{"compound": "Fe2Pt3PdNi2", "space_group": "Pmm2", "method": "DFT-PBEsol", "remark": "doubtful: it includes the strain energy of another functional's geometry", "formation enthalpy [eV atom⁻¹]": -0.14}
{"compound": "Al1 Ga1 N1 P1", "space_group": "Pm, monoclinic", "system": "1 + 1 superlattice", "method": "DFT-PBE", "formation enthalpy [eV atom⁻¹]": -0.43}
{"compound": "SnHfO4", "space_group": "Cmmm", "method": "DFT-PBE", "formation enthalpy [eV atom⁻¹]": -2.59}
{"compound": "Ag1 In2 Na1 Se4", "space_group": "Pc, monoclinic", "system": "2 + 2 superlattice", "method": "DFT-r2SCAN", "formation enthalpy [eV atom⁻¹]": -0.76}
{"compound": "BaPbAsI", "space_group": "Pmm2", "method": "DFT-PBE", "formation enthalpy [eV atom⁻¹]": -0.73}
{"compound": "ordered Sn₀.₂₅Ge₀.₇₅", "space_group": "Pmn2₁, orthorhombic", "method": "SevenNet-l3i5 (machine-learned potential)", "formation enthalpy [eV atom⁻¹]": 0.02}
{"compound": "Sn2S2TeSe", "space_group": "P3m1", "system": "2 + 2 superlattice", "method": "DFT (LDA)", "remark": "doubtful: it includes the strain energy of another functional's geometry", "formation enthalpy [eV atom⁻¹]": -0.30}
{"compound": "C1 Hf1 N1 Zr1", "space_group": "P6̄m2, hexagonal", "system": "4 + 4 superlattice", "method": "PET-MAD-S 1.6 (machine-learned potential)", "formation enthalpy [eV atom⁻¹]": -1.40}